DFT results

Calculations on a neutral Zn-on-Li antisite defect (ZnLi) in Li6ZnCl8 (Fm-3m) (30-site supercell, all Δμ = 0 relative to the elemental phases) with PBE yield a formation energy of 3.83 eV.

Calculations on the (010) surface plane of CuSc (Cmcm) (thickness t = 9.9 Å) with PBE yield a calculated band gap of 0.00 eV. When bulk CuSc (CsCl type, Pm-3m) is measured, the band gap is 0 eV (a metal, no gap).